DFT results

r2SCAN+U run on Ni1 O3 Rh1 in R3̄, no. 148 finished: density = 6.88 g/cc, decomposition energy (negative if stable) = 78 meV atom⁻¹, D(E_F) = 0.59 per eV per atom
r2SCAN+U run on K1 O4 V2 in Immm, no. 71 finished: E_form = -2.4 eV/atom
r2SCAN meta-GGA run on Cu1 F4 Sr1 in Cmc2₁, no. 36 finished: largest atom-resolved magnetic moment = 0.74 μB, net magnetization = 0.00 T, min(E_non-FM) − E_FM = -24 meV per magnetic atom
r2SCAN meta-GGA run on Ho2OsGe2 in C2/m (remark: 4f moments left out) finished: net magnetic moment μ = 0.0 Bohr magnetons per atom